First-principles data

Q: What does PET-OMAD-S (machine-learned potential) give for P substituting for As (7-fold site) in ZrAs2 (space group Pnma) (1 in 16)?
A: The substitution energy is -0.13 eV.